Simulation summary

Be5Pd (space group F-43m) was studied in r2SCAN, where its λ at the reflectance dip equals 410 nm and its reflectivity at the bottom of the spectral dip equals 39 %.
BiSn2Zn (space group R3m) was studied in r2SCAN+rVV10, where its λ at the reflectance dip equals 500 nm and its reflectivity at the bottom of the spectral dip equals 68 %.
InMoRh2 (space group P4/mmm) was studied in r2SCAN, where its λ at the reflectance dip equals 460 nm and its reflectivity at the bottom of the spectral dip equals 53 %.
RhLaBa2O6 (space group Fm-3m) was studied in r2SCAN, where its λ at the reflectance dip equals 540 nm and its reflectivity at the bottom of the spectral dip equals 8 %.
Within r2SCAN, PtRu4Sc5 (space group P4/mmm) is found to have a λ at the reflectance dip of 440 nm and a reflectivity at the bottom of the spectral dip of 38 %.
LaYPt2Ga2 (space group P-3m1) was studied in r2SCAN, where its λ at the reflectance dip equals 450 nm and its reflectivity at the bottom of the spectral dip equals 36 %.
Within r2SCAN, Ir2NiZr (space group P4/mmm) is found to have a λ at the reflectance dip of 570 nm and a reflectivity at the bottom of the spectral dip of 53 %.
AuLa2N (space group Pnma) was studied in r2SCAN+rVV10, where its λ at the reflectance dip equals 460 nm and its reflectivity at the bottom of the spectral dip equals 23 %.
CaTiPt2Al (space group I-4m2) was studied in r2SCAN, where its λ at the reflectance dip equals 720 nm and its reflectivity at the bottom of the spectral dip equals 44 %.
Within r2SCAN, Ir4ZrLa2Ge3 (space group P-4m2) is found to have a λ at the reflectance dip of 660 nm and a reflectivity at the bottom of the spectral dip of 41 %.
Ti3Ni4Zn (space group R-3m) was studied in r2SCAN, where its λ at the reflectance dip equals 650 nm and its reflectivity at the bottom of the spectral dip equals 41 %.
AuNbS2 (space group P-6m2) was studied in r2SCAN, where its λ at the reflectance dip equals 480 nm and its reflectivity at the bottom of the spectral dip equals 27 %.
Within r2SCAN, NiLaP2 (space group I-4m2) is found to have a λ at the reflectance dip of 560 nm and a reflectivity at the bottom of the spectral dip of 36 %.
Ni2In3 (space group P-3m1) was studied in r2SCAN, where its λ at the reflectance dip equals 400 nm and its reflectivity at the bottom of the spectral dip equals 42 %.
Within r2SCAN, Al6PdCa2 (space group P-3m1) is found to have a λ at the reflectance dip of 530 nm and a reflectivity at the bottom of the spectral dip of 58 %.
Within r2SCAN, Zn6Cu5 (space group Immm) is found to have a λ at the reflectance dip of 440 nm and a reflectivity at the bottom of the spectral dip of 45 %.
Sn12Pd4Sr (space group Im-3) was studied in r2SCAN, where its λ at the reflectance dip equals 650 nm and its reflectivity at the bottom of the spectral dip equals 63 %.
Ba4Pt2Cl (space group R-3m) was studied in r2SCAN+rVV10, where its λ at the reflectance dip equals 520 nm and its reflectivity at the bottom of the spectral dip equals 13 %.
Within r2SCAN, Ag2Y5Si2 (space group Cmce) is found to have a λ at the reflectance dip of 740 nm and a reflectivity at the bottom of the spectral dip of 46 %.
Within r2SCAN, Pt15HfMg4 (space group P4/mmm) is found to have a λ at the reflectance dip of 650 nm and a reflectivity at the bottom of the spectral dip of 56 %.
AlMo (space group Fd-3m) was studied in r2SCAN, where its λ at the reflectance dip equals 520 nm and its reflectivity at the bottom of the spectral dip equals 44 %.
AgRuSc2 (space group P4/mmm) was studied in r2SCAN, where its λ at the reflectance dip equals 500 nm and its reflectivity at the bottom of the spectral dip equals 40 %.
NiPrGe3 (space group Cmmm) was studied in r2SCAN, where its λ at the reflectance dip equals 410 nm and its reflectivity at the bottom of the spectral dip equals 46 %.
Within r2SCAN, RhRu (space group P-3m1) is found to have a λ at the reflectance dip of 670 nm and a reflectivity at the bottom of the spectral dip of 69 %.
Sc6GeTe5 (space group C2/m) was studied in r2SCAN, where its λ at the reflectance dip equals 700 nm and its reflectivity at the bottom of the spectral dip equals 25 %.
Ca2Ir2B (space group Immm) was studied in r2SCAN, where its λ at the reflectance dip equals 740 nm and its reflectivity at the bottom of the spectral dip equals 40 %.
ScPd2Zn2 (space group C2/m) was studied in r2SCAN, where its λ at the reflectance dip equals 410 nm and its reflectivity at the bottom of the spectral dip equals 39 %.
TaMnRuGa (space group F-43m) was studied in r2SCAN, where its λ at the reflectance dip equals 440 nm and its reflectivity at the bottom of the spectral dip equals 43 %.
Within r2SCAN, Mg4Pd2InAl (space group P-6m2) is found to have a λ at the reflectance dip of 460 nm and a reflectivity at the bottom of the spectral dip of 50 %.
Within r2SCAN, Mg3Ag2In (space group P4/mmm) is found to have a λ at the reflectance dip of 420 nm and a reflectivity at the bottom of the spectral dip of 78 %.
NiZrHfP (space group P21/m) was studied in r2SCAN, where its λ at the reflectance dip equals 510 nm and its reflectivity at the bottom of the spectral dip equals 40 %.
Within r2SCAN, Sn4InMg3 (space group P4/mmm) is found to have a λ at the reflectance dip of 390 nm and a reflectivity at the bottom of the spectral dip of 77 %.